Computed values

Within r2SCAN with HSE06 band edges, promethium substituting for mercury in MgHgZn2S4 [I-42m] (defect formation energy minimized over growth conditions) (remark: further charges may be stable) is found to have a defect formation energy of the +1 charge state for E_F at the valence band edge of -0.01 eV and a defect formation energy of the -1 charge state for E_F at the valence band edge of 5.23 eV.